compound, space group, case, method, result
Li2 Mo2 Np1 O10, "P-1, #2", -, r2SCAN+U, calculated band gap 2.27 eV
Ca1 In4 Y5, "P4/mmm, #123", -, DFT-r2SCAN, yttrium 4d occupation number per atom 2.1; barycentre of the filled part of the Y 4d band referenced to the Fermi energy -1.71 eV; indium 5s occupation number per atom 1.2; barycentre of the filled part of the In 5s band referenced to the Fermi energy -5.90 eV; indium 5p occupation number per atom 2.2; barycentre of the filled part of the In 5p band referenced to the Fermi energy -2.20 eV
Ag4 Ba2 In3 Zn1, "P-4m2, #115", -, DFT-r2SCAN, NN Ag–In separation 2.78 Å; NN Ag–Zn separation 2.78 Å; NN Ba–Zn separation 3.64 Å
Al1 La1 Y1, "I4mm, #107", -, DFT-r2SCAN, NN Y–Al separation 3.13 Å; NN La–Al separation 3.29 Å
Br6 Na2 Np1 Tl1, "R3, #146", 237Np Mössbauer parameters, DFT-r2SCAN, neptunium isomer shift referenced to NpAl2 29 mm/s
praseodymium oxybromide (PrOBr), "P4/nmm, #129", -, DFT-r2SCAN, shear modulus μ 23.1 GPa; Young's modulus of elasticity 56.3 GPa; Poisson's ratio σ 0.22; density ρ 6.06 g/cm³; bulk modulus −V(∂P/∂V) 11.4 GPa; elastic anisotropy index Aᵁ 15
As2 Sr2 Zn1, "Cmc21, #36", -, DFT-r2SCAN, r2SCAN-calculated gap in the absence of spin-orbit effects 0.89 eV
BaY2Si3O10, P21/m, -, DFT-r2SCAN, second-order elastic constant C44 28.6 GPa; second-order elastic constant C55 54.8 GPa; second-order elastic constant C66 52.1 GPa; second-order elastic constant C15 -9.7 GPa; second-order elastic constant C25 11.6 GPa; second-order elastic constant C35 -24.5 GPa
P1 Pd1 Sc1, "Pnma, #62", -, DFT-r2SCAN, absorptive part of the interband relative permittivity at 3 eV 15; absorptive part of the interband relative permittivity at 5 eV 6.8
Cs1 I4 Y1, "C2/c, #15", -, r2SCAN+rVV10, average QTAIM atomic volume of Cs 40.3 Å3; average QTAIM atomic volume of Y 15.9 Å3; average QTAIM atomic volume of I 53.9 Å3
Ga23 N5 O27, "P1, #1", -, DFT-r2SCAN, valence-band separation Ev1 − Ev2 0.35 eV
Ba1 Ni2 Rh1, "R3m, #160", -, DFT-r2SCAN, volume 21.0 Å^3/atom